DFT results

- tantalum nitride (TaN) (Fm-3m), isolated [110] nanowire with a diameter of 1.02 nm, made, wire stoichiometry Ta12N12, 24 atoms in the 1D unit cell: RPBE on rescaled r2SCAN geometries (remark: this method missed its lab check on elements' work functions) work function 3.99 eV
- (110) facet of RuAl, Al/Ru-terminated, with adsorbed NO, surface cell area 1.01 nm²: rev-vdW-DF2 work function (13.8 per nm²) 6.07 eV, mean Bader charge per adsorbate (13.8 per nm²) -0.50 e
- osmium silicide (OsSi) (Pm-3m), isolated [110] nanowire with a diameter of 0.79 nm, made, wire stoichiometry Os8Si8, 16 atoms in the 1D unit cell: r2SCAN (remark: this method missed its lab check on elements' work functions; magnetic here, unlike the bulk, perhaps spuriously) work function 4.62 eV
- Ti (P63/mmc), isolated [2-1-10] nanowire with a diameter of 1.03 nm, made, 14-atom repeat unit: RPBE on rescaled r2SCAN geometries (remark: this method missed its lab check on elements' work functions) work function 3.61 eV
- clean ZrN(100) surface after uptake of 1.2 S atoms/nm², 0.84 nm² surface cell: r2SCAN+rVV10 work function 3.69 eV, change in work function from the unmodified surface 1.40 eV